Crystal & System & Theory & Remark & σ_surf along the 4.99 Å cell vector (tension-positive convention) [N/m] & Surface stress perpendicular to the 4.99 Å cell edge (tensile positive) [N/m] & Magnitude of the shear component of the surface stress along the 4.99 Å axis [N/m] \\
\hline
unsupported 8-cation-layer slab model of the (011̄2) surface of α-Ga₂O₃ (corundum, R3̄c) & indices based on a 5.0 × 5.0 × 13.4 Å unit cell, bare surfaces & r²SCAN+rVV10 & not checked against measurements & -0.21 & 1.56 & 0.00 \\